Computed values

Q: What does r2SCAN give for Mg$_3$Zn$_5$S$_6$Se$_2$ in P3m1, #156?
A: The formation energy per atom is -1.17 eV/atom.